Task: estimate the GGA-PBEsol result for the W_V defect in a sheet of vanadium platinum selenide VPtSe4 (1-in-6 replacement).
Answer: substitution energy 1.4 eV

Task: estimate the HSE06 hybrid DFT result for Zr substituting for Ti (5-fold site) in HfTi2GeO8 [Cm] (1 in 6).
Answer: substitution energy -0.9 eV

Task: estimate the optB86b-vdW result for the In_Zn defect (next to 4 Au, 4 Ir and 6 Zn) in Ir-Au-Zn compound Ir2AuZn3 [P4/mmm, #123] (1-in-12 replacement) (remark: doubtful: it includes the strain energy of another functional's geometry).
Answer: substitution energy 0.4 eV

Q: What does HSE06 hybrid DFT give for Pt substituting for Al in alpha-Al2O3 [R-3c] (1 in 16) (remark: doubtful: it includes the strain energy of another functional's geometry)?
A: The substitution energy is 9.2 eV.

Q: What does DFT-LDA give for the Br_S defect (site 3 of 4) in ordered SnS1.6Se0.4 [P-3m1, #164] (1-in-24 replacement) (remark: doubtful: it includes the strain energy of another functional's geometry)?
A: The substitution energy is -0.1 eV.

Task: estimate the r2SCAN meta-GGA result for the B_C defect in Si4CGe3 [Pmm2, #25] (1-in-4 replacement).
Answer: substitution energy -0.6 eV

Q: What does SOGGA give for the Li_Cu defect in zirconium copper gallium germanide ZrCuGaGe [P4/nmm, #129] (1-in-8 replacement)?
A: The substitution energy is 0.0 eV.

Task: estimate the r2SCAN meta-GGA result for the Hg_Zn defect in ZnCN2 [I-42d, #122] (1-in-12 replacement).
Answer: substitution energy 2.5 eV